Task: estimate the r2SCAN+rVV10 result for La₃RhTe₂ in I4/mmm, tetragonal.
Answer: mean Bader effective charge QB of La 1.49 e, mean Bader effective charge QB of Rh -1.84 e and mean Bader effective charge QB of Te -1.31 e